## BiLaPt10 (Pmmm, orthorhombic)
r2SCAN results
Bi quadrupolar coupling constant C_Q (absolute value): 523 MHz
highest zero-field quadrupole resonance frequency of the Bi nuclei: 86.9 MHz

## BaCu2Si3 (Cmcm, orthorhombic)
r2SCAN results
Cu quadrupolar coupling constant C_Q (absolute value): 17.8 MHz
highest zero-field quadrupole resonance frequency of the Cu nuclei: 9.62 MHz

## C10H6B2N4F4 (C2/m, monoclinic)
r²SCAN+rVV10 results
N quadrupolar coupling constant C_Q (absolute value): 3.68 MHz
highest zero-field quadrupole resonance frequency of the N nuclei: 3.02 MHz
main component V_zz of the EFG tensor at F: 15.0 ×10²¹ V/m²
fluorine electric field gradient (EFG) asymmetry parameter: 0.05

## Ga3La2Pt4Ti (P-4m2, tetragonal)
r2SCAN results
Ti quadrupolar coupling constant C_Q (absolute value): 5.79 MHz
highest zero-field quadrupole resonance frequency of the Ti nuclei: 1.24 MHz

## La2Au4Ge3Bi (P-4m2)
r2SCAN results
Bi quadrupolar coupling constant C_Q (absolute value): 361 MHz
highest zero-field quadrupole resonance frequency of the Bi nuclei: 60.2 MHz

## Ga8NiPd2 (C2/m, monoclinic)
r2SCAN results
Pd quadrupolar coupling constant C_Q (absolute value): 26.9 MHz
highest zero-field quadrupole resonance frequency of the Pd nuclei: 7.35 MHz

## B6CrZr2 (P6/mmm, hexagonal)
r2SCAN results
Cr quadrupolar coupling constant C_Q (absolute value): 10.0 MHz
highest zero-field quadrupole resonance frequency of the Cr nuclei: 5.00 MHz
main component V_zz of the EFG tensor at B: -0.58 ×10²¹ V/m²
boron electric field gradient (EFG) asymmetry parameter: 0.15
B quadrupolar coupling constant C_Q (absolute value): 0.571 MHz
highest zero-field quadrupole resonance frequency of the B nuclei: 0.287 MHz

## C6H7NS (Pc, monoclinic)
r²SCAN+rVV10 results
S quadrupolar coupling constant C_Q (absolute value): 33.4 MHz
highest zero-field quadrupole resonance frequency of the S nuclei: 16.8 MHz

## Al2Ge2La3 (C2/m, monoclinic)
r2SCAN results
Ge quadrupolar coupling constant C_Q (absolute value): 20.7 MHz
highest zero-field quadrupole resonance frequency of the Ge nuclei: 3.43 MHz

## Al6Ba2PdZn (R-3m, rhombohedral)
r2SCAN results
Pd quadrupolar coupling constant C_Q (absolute value): 6.96 MHz
highest zero-field quadrupole resonance frequency of the Pd nuclei: 2.09 MHz
main component V_zz of the EFG tensor at Zn: -1.15 ×10²¹ V/m²
zinc electric field gradient (EFG) asymmetry parameter: 0.00
Zn quadrupolar coupling constant C_Q (absolute value): 3.39 MHz
highest zero-field quadrupole resonance frequency of the Zn nuclei: 1.02 MHz

## CaGe2LaRh (C2/m, monoclinic)
r2SCAN results
La quadrupolar coupling constant C_Q (absolute value): 34.6 MHz
highest zero-field quadrupole resonance frequency of the La nuclei: 7.11 MHz
main component V_zz of the EFG tensor at Rh: 14.5 ×10²¹ V/m²
rhodium electric field gradient (EFG) asymmetry parameter: 0.23

## InMgSc3 (Cmcm, orthorhombic)
r2SCAN results
In quadrupolar coupling constant C_Q (absolute value): 17.8 MHz
highest zero-field quadrupole resonance frequency of the In nuclei: 2.96 MHz

## BLa2Mg2Rh4 (I4/mmm, tetragonal)
r2SCAN results
B quadrupolar coupling constant C_Q (absolute value): 1.57 MHz
highest zero-field quadrupole resonance frequency of the B nuclei: 0.783 MHz

## Ag3CaSn4Sr2 (P-4m2, tetragonal)
r2SCAN results
Ca quadrupolar coupling constant C_Q (absolute value): 1.46 MHz
highest zero-field quadrupole resonance frequency of the Ca nuclei: 0.313 MHz

## Ba3KNpS6 (R-3c, rhombohedral)
r²SCAN+rVV10 results
Ba quadrupolar coupling constant C_Q (absolute value): 42.8 MHz
highest zero-field quadrupole resonance frequency of the Ba nuclei: 21.6 MHz
main component V_zz of the EFG tensor at S: -1.11 ×10²¹ V/m²
sulfur electric field gradient (EFG) asymmetry parameter: 0.80
S quadrupolar coupling constant C_Q (absolute value): 1.87 MHz
highest zero-field quadrupole resonance frequency of the S nuclei: 1.03 MHz

## Ni2PZn (Pnma, orthorhombic)
r2SCAN results
Zn quadrupolar coupling constant C_Q (absolute value): 9.15 MHz
highest zero-field quadrupole resonance frequency of the Zn nuclei: 2.74 MHz
main component V_zz of the EFG tensor at P: 4.24 ×10²¹ V/m²
phosphorus electric field gradient (EFG) asymmetry parameter: 0.80